BST 50/50 (I4mm, no. 107) | mBJ (remark: doubtful) | hole conductivity effective mass (directional harmonic mean) 1.468 m_0
MoZrSi4 (P2, no. 3) | r²SCAN | N(E) within ~0.4 eV of EF 0.265 states/eV per atom
SnRu2SeS2 (Pc, no. 7), +1% isotropic strain within the (010) plane | GGA-PBE | lattice parameter along the a axis 6.285 Å | b 6.063 Å | c 6.268 Å | calculated density 6.968 g/cm³ | mean distance to the closest neighbouring atom 2.389 Å | shortest Ru–neighbor distance in the first coordination shell 2.272 Å
WC-type MoN (P-6m2) | r²SCAN | N(E) within ~0.2 eV of EF 0.540 states/eV per atom | mean Fermi velocity ⟨vF⟩ 6.410 10⁵ m/s